Sc-Zr-Au compound Sc2ZrAu6 (C2/m)
functional: r2SCAN
ΔHf: -0.71 eV atom⁻¹

Ba6BrI3S2 (C2/m)
functional: r²SCAN+rVV10
ΔHf: -1.93 eV atom⁻¹

Sc-Hf-Co compound Sc2HfCo3 (P-3m1)
functional: r2SCAN
ΔHf: -0.36 eV atom⁻¹

Ba3ErRu2O9 (P63/mmc)
functional: r2SCAN
ΔHf: -2.54 eV atom⁻¹

Fe4Pt5Cu (P4/mmm)
functional: r2SCAN
ΔHf: -0.32 eV atom⁻¹

Sr-Rh-Pt compound Sr6RhPt (P-31c)
functional: r2SCAN
ΔHf: -0.38 eV atom⁻¹

lanthanum ruthenium hydride (LaRuH5) (Immm)
functional: r2SCAN
ΔHf: -0.46 eV atom⁻¹

copper zinc chloride (CuZn2Cl6) (C2/c)
functional: r²SCAN+U+rVV10
ΔHf: -1.10 eV atom⁻¹

Cs2Na3TlI6 (C2/m)
functional: r²SCAN+rVV10
ΔHf: -1.41 eV atom⁻¹

Na2SiAs2 (Ibam)
functional: r2SCAN
ΔHf: -0.48 eV atom⁻¹

vanadium palladium telluride (V2Pd9Te) (P4/mmm)
functional: r2SCAN
ΔHf: -0.25 eV atom⁻¹

Sc-Ti-Pd compound ScTiPd2 (Fm-3m)
functional: r2SCAN
ΔHf: -0.65 eV atom⁻¹

MgAu3Ge (P-1)
functional: r2SCAN
ΔHf: -0.20 eV atom⁻¹

Bi2Ge2Sc5 (Cmce)
functional: r2SCAN
ΔHf: -0.90 eV atom⁻¹

barium lanthanum telluride (BaLa4Te5) (C2/m)
functional: r²SCAN+rVV10
ΔHf: -1.87 eV atom⁻¹

Hf-Nb-Pd compound HfNbPd (P4/nmm)
functional: r2SCAN
ΔHf: -0.44 eV atom⁻¹